rhombohedral Sc2Ga2Te (space group R-3m) / r2SCAN / a-axis resistivity at room temperature: 22 μΩ·cm / ρ_c(300 K): 28 μΩ·cm
tetragonal TiW7 (space group P4/mmm) / PBEsol+SOC / a-axis resistivity at room temperature: 5.8 μΩ·cm / ρ_c(300 K): 5.5 μΩ·cm
CaIrSi3 (space group I4mm) / r2SCAN / a-axis resistivity at room temperature: 36 μΩ·cm / ρ_c(300 K): 28 μΩ·cm
tetragonal CoNiSi4 (space group P4/mmm) / r2SCAN / a-axis resistivity at room temperature: 6.1 μΩ·cm / ρ_c(300 K): 6.9 μΩ·cm
LuNi2Ge2 (space group I4/mmm) / r2SCAN / a-axis resistivity at room temperature: 30 μΩ·cm / ρ_c(300 K): 16 μΩ·cm
tetragonal Nb2Ni (space group I4/mcm) / r2SCAN / a-axis resistivity at room temperature: 67 μΩ·cm / ρ_c(300 K): 46 μΩ·cm
rhombohedral AgZnAl2 (space group R-3m) / r2SCAN / a-axis resistivity at room temperature: 6.6 μΩ·cm / ρ_c(300 K): 14 μΩ·cm
C14 CeOs2 / PBEsol+SOC / a-axis resistivity at room temperature: 140 μΩ·cm / ρ_c(300 K): 72 μΩ·cm